Calculations on interstitial platinum at a coherent (111) twin boundary in Ge in Fd-3m, No. 227 (charge 0) with PBEsol on rescaled r²SCAN geometries (VASP) (remark: not checked against measurements) yield a segregation energy at the lowest-energy site in the fault (negative = bound) of -0.141 eV.
Calculations on As substituting for Cu at the unstable stacking fault for 1/2[1-10] slip on (110) in Cu in Fm-3m, No. 225 with RPBE on r²SCAN geometries (remark: not checked against measurements) yield a ΔE_seg (site adjacent to the fault plane, nearest position, negative = segregation favored) of -0.360 eV.
Calculations on As in place of one N atom 2.1 Å below the TiN(100) surface with rev-vdW-DF2 (remark: this method missed its lab check on pure metals; reference state: run without spin, though it may be magnetic) yield a solute segregation energy (zero at the corresponding site 4.3 Å deep, negative where this site is more stable) of -0.15 eV.
With PBEsol on r²SCAN geometries, we obtain for S on N's site at the prismatic stacking fault on (11-20) in AlN in P63mc (with a shift of 1/2[1-101], charge +1) (remark: not checked against measurements) a ΔE_seg (site adjacent to the fault plane, nearest position, negative = segregation favored) of -0.440 eV.
Calculations on substitutional Ag solute on the Mo site at a coherent (112) twin boundary in Mo in Im-3m, No. 229 with PBEsol on r²SCAN geometries (remark: not checked against measurements) yield a ΔE_seg (site adjacent to the fault plane, nearest position, negative = segregation favored) of -0.295 eV and a minimum segregation energy among sites near the fault, negative if attractive of -0.387 eV.
Calculations on substitutional Mn on the Al sublattice at an anti-phase boundary on (110) in AlAs in F-43m, No. 216 (after sliding sideways from the ideal structure, charge -1) with HSE06 on r²SCAN geometries (remark: not checked against measurements; the reference site may not be converged) yield a ΔE_seg (site adjacent to the fault plane, nearest position, negative = segregation favored) of 0.463 eV and a minimum segregation energy among sites near the fault, negative if attractive of -0.093 eV.
With PBEsol on r²SCAN geometries, we obtain for Mg_Ir at the ISF on the (111) plane in Ir in Fm-3m, No. 225 (remark: not checked against measurements) a ΔE_seg (site adjacent to the fault plane, nearest position, negative = segregation favored) of -0.354 eV.
With PBEsol on r²SCAN geometries, we obtain for substitutional As solute on the W site at a coherent (112) twin boundary in W in Im-3m, No. 229 (remark: not checked against measurements) a ΔE_seg (site adjacent to the fault plane, nearest position, negative = segregation favored) of -0.146 eV and a minimum segregation energy among sites near the fault, negative if attractive of -0.516 eV.
With HSE06 on r²SCAN geometries (VASP), we obtain for substitutional Tl on the Si site at the (3,1) single Shockley stacking fault on the (0001) plane in SiC in P63mc, No. 186 (4H polytype, Zhdanov numbers counted towards the Si face, charge -1) (remark: not checked against measurements; uncertain by about 0.005 eV from the potential step across the fault) a segregation energy (on the site nearest the fault plane, negative if bound, from the bulk's hexagonal site, from the side of the polar fault on which the guest's energy is lower) of 0.016 eV and a segregation energy (on the lowest site near the fault, negative if bound, from the bulk's hexagonal site, from the side of the polar fault on which the guest's energy is lower) of -0.073 eV.
With rev-vdW-DF2, we obtain for Mg in place of one Si atom 0.6 Å below the Co/Si-terminated CoSi(100) surface (remark: this method missed its lab check on pure metals) a solute segregation energy (zero at the corresponding site 4.4 Å deep, negative where this site is more stable) of -0.40 eV.
Calculations on Au_Ag at the ISF on the (111) plane in Ag in Fm-3m, No. 225 with PBEsol on rescaled r²SCAN geometries (VASP) (remark: not checked against measurements) yield a ΔE_seg (site adjacent to the fault plane, nearest position, negative = segregation favored) of 0.004 eV and a minimum segregation energy among sites near the fault, negative if attractive of -0.001 eV.
Calculations on Ga on Ru's site at the intrinsic stacking fault on (111) in Ru in Fm-3m with RPBE on rescaled r²SCAN geometries (VASP) (remark: not checked against measurements; the reference site may not be converged) yield a ΔE_seg (site adjacent to the fault plane, nearest position, negative = segregation favored) of 0.394 eV and a minimum segregation energy among sites near the fault, negative if attractive of -0.070 eV.
Calculations on N_Te at the ISF on the (111) plane in CdTe in F-43m, No. 216 (charge -1) with HSE06 on r²SCAN geometries (remark: not checked against measurements) yield a dopant segregation energy at the site closest to the fault plane, taken from the side of the polar fault with the lower dopant energy, negative values meaning segregation is favored of 0.024 eV and a dopant segregation energy at the most favorable site near the fault, taken from the side of the polar fault with the lower dopant energy, negative values meaning segregation is favored of 0.013 eV.
Calculations on S on Rh's site at the top of the slip by 1/6[11-2] on (111) in Rh in Fm-3m with r2SCAN (remark: not checked against measurements; a lower structure may be missing) yield a ΔE_seg (site adjacent to the fault plane, nearest position, negative = segregation favored) of -0.358 eV and a Δγ per 1% of sites (dilute random solution estimate) of -26.4 mJ/m².
With BEEF-vdW on rescaled rev-vdW-DF2 geometries, we obtain for Si in place of one Rh atom 0.8 Å below the Si-terminated MnP-type RhSi(011) surface (axes b < a < c) (remark: the same calculation in rev-vdW-DF2 missed its lab check on pure metals; metastable, as a structure with a displaced host atom lies lower; reference state: a whole plane shifted sideways, so it may depend on the slab's size) a solute segregation energy (zero at the corresponding site 3.3 Å deep, negative where this site is more stable) of -0.47 eV.
Calculations on substitutional W on the Al sublattice at an anti-phase boundary on (111) in ScAl3 in Pm-3m, No. 221 (with a shift of 1/2[1-10]) with RPBE on rescaled r²SCAN geometries (VASP) (remark: not checked against measurements) yield a ΔE_seg (site adjacent to the fault plane, nearest position, negative = segregation favored) of -0.016 eV and a minimum segregation energy among sites near the fault, negative if attractive of -0.830 eV.
Calculations on Bi_C at the ISF on the (111) plane in C in Fd-3m, No. 227 (charge +1) with r²SCAN (VASP) (remark: not checked against measurements) yield a ΔE_seg (site adjacent to the fault plane, nearest position, negative = segregation favored) of -0.923 eV.
Calculations on Ti_Ga at the (0001) extrinsic stacking fault in GaN in P63mc, No. 186 (charge +1) with HSE06 on r²SCAN geometries (remark: not checked against measurements) yield a dopant segregation energy at the site closest to the fault plane, taken from the side of the polar fault with the lower dopant energy, negative values meaning segregation is favored of 0.155 eV and a dopant segregation energy at the most favorable site near the fault, taken from the side of the polar fault with the lower dopant energy, negative values meaning segregation is favored of 0.034 eV.
Calculations on Cu in an interstitial site at the intrinsic (111) stacking fault in ZnSe in F-43m, No. 216 (charge +1) with PBEsol on r²SCAN geometries (remark: not checked against measurements) yield a minimum segregation energy over sites in the planar fault, for the side of the polar fault on which the defect has the lower energy, negative if bound to the fault of 0.034 eV and a dopant segregation energy at the most favorable site near the fault, taken from the side of the polar fault with the lower dopant energy, negative values meaning segregation is favored of -0.002 eV.
Calculations on C_In at the ISF on the (111) plane in InAs in F-43m, No. 216 (charge +1) with HSE06 on r²SCAN geometries (VASP) (remark: not checked against measurements; uncertain by about 0.005 eV from the potential step across the fault) yield a dopant segregation energy at the site closest to the fault plane, taken from the side of the polar fault with the lower dopant energy, negative values meaning segregation is favored of 0.010 eV and a dopant segregation energy at the most favorable site near the fault, taken from the side of the polar fault with the lower dopant energy, negative values meaning segregation is favored of -0.029 eV.
With r2SCAN, we obtain for substitutional P on the Si site at a stacking fault on the (110) plane in MoSi2 in I4/mmm, No. 139 (with a shift of 1/4[1-11]) (remark: not checked against measurements) a ΔE_seg (site adjacent to the fault plane, nearest position, negative = segregation favored) of 0.197 eV and a minimum segregation energy among sites near the fault, negative if attractive of 0.047 eV.
With RPBE on r²SCAN geometries, we obtain for W substituting for Nb at the unstable stacking fault for 1/2[1-11] slip on (110) in Nb in Im-3m, No. 229 (remark: not checked against measurements) a ΔE_seg (site adjacent to the fault plane, nearest position, negative = segregation favored) of 0.203 eV and a minimum segregation energy among sites near the fault, negative if attractive of -0.010 eV.
Calculations on arsenic on a nitrogen site at an I1-type (0001) stacking fault in InN in P63mc, No. 186 (charge 0) with HSE06 on r²SCAN geometries (remark: not checked against measurements) yield a ΔE_seg (site adjacent to the fault plane, nearest position, negative = segregation favored) of -0.098 eV.
Calculations on arsenic on an oxygen site at an I2-type (0001) stacking fault in ZnO in P63mc, No. 186 (charge -1) with HSE06 on r²SCAN geometries (remark: not checked against measurements) yield a dopant segregation energy at the site closest to the fault plane, taken from the side of the polar fault with the lower dopant energy, negative values meaning segregation is favored of -0.083 eV.
Calculations on zinc on a rhenium site at an I2-type (0001) stacking fault in Re in P63/mmc, No. 194 with r2SCAN (remark: not checked against measurements; the reference site may not be converged) yield a ΔE_seg (site adjacent to the fault plane, nearest position, negative = segregation favored) of 0.136 eV and a minimum segregation energy among sites near the fault, negative if attractive of 0.005 eV.
With r²SCAN (VASP), we obtain for Ge on B's site at the coherent twin boundary on (111) in BAs in F-43m (a rotation twin, charge +1) (remark: not checked against measurements; uncertain by about 0.005 eV from the potential step across the fault) a dopant segregation energy at the site closest to the fault plane, taken from the side of the polar fault with the lower dopant energy, negative values meaning segregation is favored of -0.088 eV.
Calculations on a single O-for-Rh substitution 0.2 Å under the mixed Al–Rh termination of RhAl(110) (O relaxes off the site) with r²SCAN+rVV10 on rescaled rev-vdW-DF2 geometries (remark: the same calculation in rev-vdW-DF2 missed its lab check on pure metals; metastable, as the impurity lies lower away from the site; reference state: run without spin, though it may be magnetic) yield a solute segregation energy (zero at the corresponding site 4.3 Å deep, negative where this site is more stable) of -1.30 eV.
With PBEsol on rescaled r²SCAN geometries (VASP), we obtain for substitutional S on the P sublattice at an anti-phase boundary on (110) in GaP in F-43m, No. 216 (after sliding sideways from the ideal structure, charge +1) (remark: not checked against measurements) a ΔE_seg (site adjacent to the fault plane, nearest position, negative = segregation favored) of 0.519 eV and a minimum segregation energy among sites near the fault, negative if attractive of -0.059 eV.
Calculations on a single B-for-Sc substitution in the terminating Sc plane of ScSi(010) (axes c < a < b, B relaxes off the site) with RPBE on rescaled rev-vdW-DF2 geometries (remark: the same calculation in rev-vdW-DF2 missed its lab check on pure metals; reference state: run without spin, though it may be magnetic) yield a solute segregation energy (zero at the corresponding site 4.8 Å deep, negative where this site is more stable) of -0.74 eV.
With HSE06 on r²SCAN geometries (VASP), we obtain for Sb_P at the ISF on the (111) plane in InP in F-43m, No. 216 (charge 0) (remark: not checked against measurements) a ΔE_seg (site adjacent to the fault plane, nearest position, negative = segregation favored) of -0.002 eV.
With HSE06 on r²SCAN geometries (VASP), we obtain for Bi_As at the ISF on the (111) plane in GaAs in F-43m, No. 216 (charge 0) (remark: not checked against measurements) a ΔE_seg (site adjacent to the fault plane, nearest position, negative = segregation favored) of -0.031 eV.
Calculations on Tl on Si's site at the I3 (T2) stacking fault on (0001) in Si in P63/mmc (charge -1) with PBEsol on rescaled r²SCAN geometries (VASP) (remark: not checked against measurements) yield a ΔE_seg (site adjacent to the fault plane, nearest position, negative = segregation favored) of 0.012 eV.